When the cleavage of the Si–N bond by aqueous H$_2$PO$_4$⁻ in the Si(CH$_2$SiH$_3$)(OH)$_2$-NHSiH$_3$ cluster model of SiCN (3 added explicit waters, c(etchant) = 1 mol/L, along the associative path) is calculated with ωB97M-V/C-PCM//B3LYP-D4 (remark: this method missed its lab check; the change with temperature is unreliable; ωB97M-V's Si-N barriers are far below those from measured etch rates), the log10 of the Eyring rate per bond in s⁻¹ (80 °C, 1 mol/L of etchant) is 1.0 and the log10 of the Eyring rate per bond in s⁻¹ (160 °C, 1 mol/L of etchant) is 1.2. We ran DFT (PBEsol) on Ge transport along the Σ11 (113)/[1$\bar{1}$0] symmetric tilt grain boundary in face-centred cubic Ir (remark: the same calculation in r2SCAN missed its lab check) and found that its migration barrier of the pair of substitutional Ge and a vacancy on Ir sites (along [1-10]) is 1.61 eV and its migration barrier of the pair of substitutional Ge and a vacancy on Ir sites (along [33-2]) is 2.47 eV. When Pt on Al's site in GaAl3P4 in P-43m (an ordered alloy) is calculated with DD-RSH-CAM, the zero phonon line (hole capture at charge -1) is 1.30 eV, the relaxation energy (hole capture at charge -1) is 0.23 eV, the mean phonon energy (hole capture at charge -1) is 31 meV, the lower bound on the Huang Rhys factor (hole capture at charge -1) is 7.3, the classical barrier to nonradiative capture (hole capture at charge -1) is 1.25 eV and the emission peak if radiative (hole capture at charge -1) is 1.07 eV. We ran r2SCAN+rVV10//rev-vdW-DF2 on Si$_2$Cl$_6$* → SiCl$_2$SiCl$_3$* + Cl* over Si-terminated Mo$_3$Si(110) in the presence of 3.0 CO per nm² (lateral cell area: 1.35 nm²) (remark: the same calculation in rev-vdW-DF2 missed its lab check on clean surfaces' barriers; any barrier to entering the layer is left out; DFT didn't follow the whole path) and found that its energy of the transition state relative to the gas-phase reactant is -0.62 eV. We ran one-shot HSE06 on r2SCAN+rVV10 orbitals and geometries on an unsupported (100) nanosheet comprising 8 cationic layers of t-Hf$_{0.5}$Zr$_{0.5}$O$_2$ (P42/nmc) (indexed on a 3.6 × 3.6 × 5.2 Å cell, Hf and Zr in alternate planes, with 1 × (3 O replaced by 2 N) on each face per 37 Å² cell) (remark: not checked against measurements; the bare film is only metastable; it may have no barrier to the lower form; only metastable) and found that its energy change from the bare film (per 3 O replaced by 2 N, taking up NH3 and giving off H2O, negative if favorable) is 3.907 eV and its change in ionisation energy from the bare film (from the bulk band edge, mean of both faces) is -0.89 eV. We ran harmonic transition-state theory on optB88-vdW//rev-vdW-DF2 on the reaction MoH2Cp2* → MoH2(Cp)* + (Cp)* on Mo/Si-terminated tetragonal MoSi2(110) (remark: the same calculation in rev-vdW-DF2 missed its lab check on barriers) and found that its log10 of the forward rate constant in s⁻¹ (200 °C) is 9.7, its log10 of the forward rate constant in s⁻¹ (300 °C) is 10.3, its log10 of the forward rate constant in s⁻¹ (400 °C) is 10.7, its log10 of the backward rate constant in s⁻¹ (300 °C, per site at unit coverages) is 10.7 and its log10 of the reaction probability per collision from the gas (300 °C) is 0.0. We ran DD-r2SCAN on Al on Si's site next to interstitial H in β-Si3N4 in P63/m (net spin 0 μB at charge 0 and 1 μB at charge -1, in a metastable form at charge 0) (remark: one charge is never the lowest (negative U)) and found that its transition level above valence band (0/-1) is 5.02 eV and its transition level below conduction band (0/-1) is 1.93 eV. We ran HSE06 ΔSCF on an N atom (bonded to 2 Si at 1.73 to 1.75 Å and 1 Ga at 1.94 Å; 0.0 Å from the defect's centre; 1.2 Å into the amorphous Si3N4 from the interface at the Ga face (0001) of GaN) at an N dangling bond (backed by two Si and one Ga) (charge -1; 1.2 Å into the amorphous Si3N4 from the interface at the Ga face (0001) of GaN) in a stack of Si$_3$N$_4$ on polar GaN surfaces (remark: atoms' shifts narrowly missed their lab check; one small model of the interface; includes this model's interface dipole) and found that its core-level N 1s binding-energy shift (relative to the mean line inside the GaN without the defect) is -1.05 eV. When a periodically ordered alloy containing 1 Si_W per 16 W lattice sites in W in Im$\bar{3}$m, #229 (uncharged W$_{15}$Si ordered cell, symmetry Pm-3m, pulled along [100] under uniaxial stress) is calculated with r2SCAN meta-GGA (remark: not checked against measurements; earlier instabilities weren't tested), the ideal tensile strength (first peak of the true stress) is 26.6 GPa, the engineering tensile strain at the peak stress is 14 % and the change in the ideal tensile strength from the pure host's is -17.6 %. When the close-packed A-step edge (square microfacet) on the (111) face of cobalt silicide CoSi$_2$ (Fm-3m fluorite type, unreconstructed surface, step height of one layer) is calculated with DFT (PBEsol) (remark: not checked against measurements; not resolved from the numerical error), the step-step repulsion coefficient A (in an energy per length of A/w² for terraces of width w) is 553 meV Å. When the reaction Zn-O + NH3 → Zn-NH2 + H-O of one molecule with one Zn-O bond in amorphous ZnSnO3 (at one 2.1 Å bond picked as typical, with the attacked Zn bonded to 6 O, and the leaving O to 3 Zn and 1 Sn at angles of 89°, 107° and 148° to the bond) is calculated with transition-state theory on r2SCAN+rVV10 (remark: not checked against measurements; a learned potential made the glass; other bonds change too; may be several orders of magnitude too high; the search is unsure in glasses with a metal; the energy may include a settling of the glass; no tunnelling or back reaction), the log10 of the rate per bond in s⁻¹ (in equilibrium with the gas at 1 bar, 25 °C) is -23.4. When the aqueous cleavage of the Si-H bond of Si(OH)-H on an edge of a ten-atom cage cut from silicon and capped with H, as on a (100) face (a cluster model of silicon) by HF with H3O⁺ (reactants plus 3 explicit H2O, preformed etchant complex conc. 1 M, associative mechanism) is calculated with r2SCAN-D4/SMD//B3LYP-D4 (remark: this method missed its lab check; the change with temperature is unreliable), the log10 of the Eyring rate per bond in s⁻¹ (80 °C, 1 mol/L of preassociated etchant) is 2.2. When vacancy-compensated Zr-doped Al$_{0.75}$Sc$_{0.25}$N in the layered hexagonal phase, kept flat, with 6.25% Zr and 2.08% vacancies per cation site (on a wurtzite-phase (0001) template at -1% epitaxial strain, single quasirandom Al$_{32}$Sc$_{12}$Zr$_3$N$_{48}$ supercell) is calculated with DFT (PBEsol) (remark: not checked against measurements), the energy relative to the wurtzite film is 213.5 meV per formula unit. We ran r2SCAN meta-GGA on a Zn atom (bonded to 5 O; 3.23 Å from the defect) at interstitial H (charge -1; as a hydroxyl; nearest metals Zn at 2.3 Å, Zn at 2.4 Å, Zn at 2.6 Å, Ga at 2.6 Å and Zn at 2.6 Å) in a-Ga-Zn-O (cation ratio Ga:Zn = 1:5) (remark: not checked against measurements; a learned potential made the glass; metals trap two of the electrons, and in HSE06 such forms are almost never as stable as charge +1; includes a lasting rearrangement of the glass; without the cell's charged background, about 0.2 eV higher per unit of positive charge; with the core hole its sign may differ) and found that its initial-state Zn 1s binding-energy shift (relative to its element's mean in the defect-free film) is -0.62 eV and its initial-state Zn 1s binding-energy shift (relative to the same atom without the defect) is 0.05 eV. We ran HSE06 on r2SCAN geometries on a Zn atom (neighbours O at 1.88, 1.90 and 2.05 Å; nearest metal In at 2.90 Å; 1.92 Å from the defect) at an O vacancy with one H 3.5 Å away (charge 0; as H on metal; the missing O was bonded to 2 In, 1 Ga and 1 Zn; the metals nearest to the vacant site are Zn at 1.9 Å, In at 1.9 Å, Zn at 2.7 Å, In at 2.7 Å and In at 3.5 Å) in amorphous In-Ga-Zn oxide (In:Ga:Zn = 4:1:1) (remark: not checked against measurements; a learned potential made the glass; it may ionize in a larger cell; the isotropic part lacks core polarization; this form is never the stable one in HSE06) and found that its isotropic ⁶⁷Zn hyperfine coupling is 213 MHz, its principal ⁶⁷Zn hyperfine value (smallest in size) is 202 MHz, its principal ⁶⁷Zn hyperfine value (middle in size) is 205 MHz and its principal ⁶⁷Zn hyperfine value (largest in size) is 232 MHz. When La substituting for Al in Ru$_2$Al$_3$ intermetallic in I4/mmm, #139 (most stable of the symmetry-inequivalent sites, chemical-potential limits from the pure elements or the onset of spontaneous vacancies, other compounds neglected) is calculated with r2SCAN meta-GGA (remark: not checked against measurements), the solution energy (Ru-rich, La from bulk La) is 2.24 eV and the solution energy (Al-rich, La from bulk La) is 3.52 eV. When a Sn monomer at a close-packed step on V(110) is calculated with transition-state theory on RPBE with PBEsol's prefactor (remark: the same calculation in r2SCAN+rVV10 missed its lab check on barriers; only a scale, as the barrier is under 3 kT), the rate per path of hopping on the terrace (25 °C) is 5.1e+10 s⁻¹, the rate per path of hopping on the terrace (100 °C) is 9.2e+10 s⁻¹, the rate per path of hopping on the terrace (250 °C) is 1.8e+11 s⁻¹ and the rate per path of hopping on the terrace (400 °C) is 2.6e+11 s⁻¹. We ran PBE0-D3(BJ)/SMD//B3LYP-D4 on oxidation by aqueous peracetic acid (PAA) of the Si-H bond in silicon modeled as a SiH(SiH$_3$)(OH)-H cluster (concerted oxidation pathway, an alternative to the lowest one located, 3 additional explicit waters, etchant concentration 1 mol/L) (remark: this method missed its lab check) and found that its Gibbs energy barrier at 25 °C (largest rise from the reactants or any minimum reached first) is 103.0 kJ/mol. When C on N's site next to Ti on Al's site in wurtzite AlN in P63mc (charge +1, spin 1/2, about C3v symmetry, nucleus: N with 4 Al at 1.89 to 1.90 Å, 3.0 Å from the atom with the most spin, mean of 3 alike) is calculated with DD-PBE0 on HSE06 geometries, the isotropic ¹⁴N hyperfine coupling a is 4.07 MHz, the axial ¹⁴N hyperfine coupling b (A∥ = a + 2b) is 2.88 MHz, the quadrupole coupling eQVzz/h of ¹⁴N is 0.33 MHz and the net spin on the atom (in its Voronoi cell) is 0.051 electrons. We ran DD-RSH-CAM + a hydrogenic model with r2SCAN's band mass on Te substituting for P in ordered Ga$_{0.75}$Al$_{0.25}$P in P$\bar{4}$3m, #215 (chemically ordered alloy) (remark: this method missed its lab check) and found that its transition level above valence band (+1/0) is 2.33 eV and its transition level below conduction band (+1/0) is 0.04 eV. When an added Bi atom in a-Ru$_{80}$P$_{20}$ (starting positions at the largest voids, after relaxation, mean over sites) is calculated with r2SCAN meta-GGA (remark: this method missed its lab check; a learned potential made the glass; other atoms move most in some hops; single hops understate the barrier to diffusion), the barrier of the easiest single hop is 2.16 eV. We ran PBE0-D3(BJ)/SMD//B3LYP-D4 on Si-N bond breaking in silicon nitride (modeled by the cluster Si(NH$_2$)$_2$(OH)-NHSiH$_3$) by an aqueous HF/HOAc etchant (reactants plus 3 explicit H2O, preformed etchant complex conc. 1 M, associative mechanism) (remark: this method missed its lab check; the change with temperature is unreliable; probably overstates the barrier, as another protonated group would leave first; ωB97M-V's Si-N barriers are far below those from measured etch rates) and found that its log10 of the Eyring rate per bond in s⁻¹ (80 °C, 1 mol/L of preassociated etchant) is 9.0. When a Zn atom (bonded to 4 O; 3.91 Å from the defect) at interstitial H (charge -1; as a hydroxyl; nearest metals In at 2.5 Å, Zn at 2.5 Å, Zn at 2.6 Å, Zn at 2.6 Å and Zn at 2.7 Å) in a-In-Zn-O (cation ratio In:Zn = 1:3) is calculated with LAK on r2SCAN geometries (remark: such values missed their lab check; a learned potential made the glass; it may ionize in a larger cell; metals trap two of the electrons, and in HSE06 such forms are almost never as stable as charge +1; includes a lasting rearrangement of the glass; the sign means little, as η is near 1), the quadrupole coupling C_Q of ⁶⁷Zn is -22.6 MHz. When the gas-phase oxidative addition CoH(PF3)3 + NH3 → CoH2(NH2)(PF3)3 is calculated with PBE0-D3(BJ)//ωB97X-D3(BJ) (remark: the same calculation in ωB97M-V missed its lab check on activation energies; a lower saddle may exist), the activation enthalpy at 298 K (from separated reactants, quintet path) is 305.7 kJ/mol. We ran r2SCAN meta-GGA on an In atom (with a share of the trapped electrons; neighbours O at 2.10, 2.11, 2.23 and 2.25 Å; nearest metal In at 2.88 Å; 2.35 Å from the defect) at an O vacancy with one H 2.5 Å away (charge -1; as H on metal; the missing O was bonded to 3 In; the metals nearest to the vacant site are In at 1.9 Å, In at 2.2 Å, In at 2.4 Å, In at 2.5 Å and Ga at 3.6 Å) in amorphous mixed oxide of indium, gallium and zinc in the atomic proportions 5:1:6 (remark: not checked against measurements; a learned potential made the glass; it may ionize in a larger cell; metals trap two of the electrons, and in HSE06 such forms are almost never as stable as charge +1; includes a lasting rearrangement of the glass; without the cell's charged background, about 0.2 eV higher per unit of positive charge; with the core hole its sign may differ) and found that its initial-state In 1s binding-energy shift (relative to its element's mean in the defect-free film) is 0.40 eV and its initial-state In 1s binding-energy shift (relative to the same atom without the defect) is 0.10 eV. When the reaction cyclo[CH2CH2CH2CH2CH2]* → cyclo[CH2CH2CH2CH2CH]* + H* on Rh(100) is calculated with optB88-vdW//rev-vdW-DF2 (remark: the same calculation in rev-vdW-DF2 missed its lab check), the activation barrier from the adsorbed reactant is 0.55 eV and the energy of the transition state relative to the gas-phase reactant is -0.20 eV. We ran HSE06 hybrid DFT on a regular As-As bond with added H and OH near the interface of Al2O3 on As-terminated In0.5Ga0.5As(001) (1.2 Å into the In0.5Ga0.5As from interface 1, the upper As-terminated (001) face of In0.5Ga0.5As against Al2O3) (remark: one site in one model; a metastable level; a lower structure may be missing; this method missed its lab check) and found that its transition level above valence band of In0.5Ga0.5As (-1/-2) is 0.31 eV. We ran r2SCAN+rVV10 on a free-standing ($\bar{1}$11) slab of monoclinic (P21/c) Hf$_{0.5}$Zr$_{0.5}$O$_2$ with 6 cation layers (Hf and Zr in alternate planes, bare, doped with 1 La for Hf and 1 F for O per 44 Å² cell, dopants in the outermost cation layer) (remark: not checked against measurements) and found that its mean change on doping in the bond vectors of cation layer 1 (counted from the face near the dopants) is 0.29 Å, its mean change on doping in the bond vectors of cation layer 2 (counted from the face near the dopants) is 0.07 Å, its mean change on doping in the bond vectors of cation layer 3 (counted from the face near the dopants) is 0.02 Å, its mean change on doping in the bond vectors of cation layer 4 (counted from the face near the dopants) is 0.01 Å, its mean change on doping in the bond vectors of cation layer 5 (counted from the face near the dopants) is 0.00 Å and its mean change on doping in the bond vectors of cation layer 6 (counted from the face near the dopants) is 0.00 Å. When C on S's site next to Se on S's site in 2H-MoS2 in P63/mmc (2H polytype, at the measured lattice, charge 0, atom: Mo with 1 C at 2.02 Å, 4 S at 2.40 to 2.41 Å and 1 Se at 2.55 Å, 2.0 Å from the defect) is calculated with HSE06 ΔSCF on r2SCAN geometries (remark: such values missed their lab check, which had only other elements), the core-level Mo 3d binding-energy shift (relative to the perfect crystal) is -0.22 eV. When gas-phase ligand exchange between TiBr$_4$ and Ga(CH$_3$)$_3$ to form Ti(CH$_3$)Br$_3$ and Ga(CH$_3$)$_2$Br is calculated with ωB97X-D3(BJ), the Ti-Br distance (reacting bond in the first reactant) is 2.30 Å, the Ti-Br Mayer bond order (reacting bond in the first reactant) is 1.24, the Hirshfeld charge on the Ti in the first reactant is 0.30 e, the Ga-C distance (reacting bond in the second reactant) is 1.97 Å, the Ga-C Mayer bond order (reacting bond in the second reactant) is 1.03 and the Hirshfeld charge on the Ga in the second reactant is 0.52 e. We ran rev-vdW-DF2 on the reaction Hf(NH3)Cp2* → Hf(NH3)(Cp)* + (Cp)* on Hf/N-terminated HfN(100) (remark: this method puts whole depositions too far uphill) and found that its reaction energy (each species adsorbed separately) is 0.18 eV. When the Sb–S complex (Sb$_\text{Si}$–S$_\text{Si}$) in c-Si (lowest-energy structure taken separately for each charge) is calculated with r2SCAN meta-GGA, the lowest principal value of the elastic dipole (positive if it expands the crystal) (charge +1, Fermi level at the valence band top) is 2.2 eV, the middle principal value of the elastic dipole (positive if it expands the crystal) (charge +1, Fermi level at the valence band top) is 2.2 eV and the highest principal value of the elastic dipole (positive if it expands the crystal) (charge +1, Fermi level at the valence band top) is 15.7 eV.